First-principles data

Task: estimate the GGA-PBEsol result for CdMgO6Zn4 (P2/m, monoclinic) (-0.8% biaxial strain in the (001) plane) (remark: doubtful).
Answer: orientationally averaged effective hole mass (harmonic average) 0.705 m0

Q: What does CHGNet 0.3.0 (machine-learned potential) give for orthorhombic NbO3Sr (+3.6% shear strain between [010] and [100])?
A: The E(ε) − E(0) is 1.998 meV per atom and the shear stress is 1.296 GPa.